First-principles data

formula & space group & system & functional & remark & result \\
\hline
TiNbAlC & P-6m2, hexagonal & uniaxial strain ε = +3% along [0001] & PBEsol & - & DOS within ~0.2 eV of EF 0.343 states/eV per atom; E_strained − E_unstrained 9.288 meV/atom; uniaxial stress (tension positive) 7.088 GPa \\
Na2KScF6 & Fm-3m, cubic & - & PBEsol & - & theoretical minimum direct energy gap 5.197 eV \\
NaGeI3 & Pm-3m, cubic & - & PET-OMat-S (machine-learned potential) & - & volume 41.6 Å³/atom \\
In2AgSn & P4/mmm, tetragonal & - & PET-OMat-S (machine-learned potential) & - & elastic modulus C44 6.90 GPa; Voigt-Reuss-Hill Poisson ratio ν_VRH 0.415; polycrystalline longitudinal sound velocity 2.725 km/s; S-wave velocity of the polycrystalline material 1.036 km/s; ΘD (elastic) 119.9 K \\
As2STe2 & R3m, rhombohedral & - & HSE06@PBE & - & theoretical minimum direct energy gap 0.465 eV \\
TiHf2TaO8 & Pmmm, orthorhombic & - & AM05 & doubtful: it includes the strain energy of another functional's geometry & formation energy per atom -3.08 eV/atom \\
Pt2Pb7Sn & Cm, monoclinic & biaxially strained by +1% in the (001) plane & PET-OMAD-S (machine-learned potential) & - & E_strained − E_unstrained 1.231 meV/atom; average in-plane stress (tensile positive) 0.728 GPa \\
NbW2MoS8 & P3m1 & - & PBE+D3(BJ) & - & DOS within ~0.4 eV of EF 0.189 states/eV per atom \\
In5P2Sb3 & R3m, rhombohedral & biaxially strained by -1.5% in the (11-20) plane & PET-MAD-S 1.6+D3(BJ) (machine-learned potential) & - & E_strained − E_unstrained 4.149 meV/atom; average in-plane stress (tensile positive) -1.466 GPa \\
GeSi4C4Sn & Imm2, orthorhombic & - & PBEsol & - & cell length a 3.271 Å; lattice parameter b 3.273 Å; c 24.34 Å; crystal density 4.482 g cm⁻³; average nearest-neighbor distance 1.980 Å \\
spinel Y2CdS4 & Fd-3m & +1% biaxial strain in the (001) plane & HSE06@PBE & - & theoretical minimum direct energy gap 2.119 eV \\
Pb2HfZrO6 & R3m, rhombohedral & biaxially strained by +2.4% in the (11-20) plane & PBE & - & εzz (z normal to the (11-20) plane) -1.724 % \\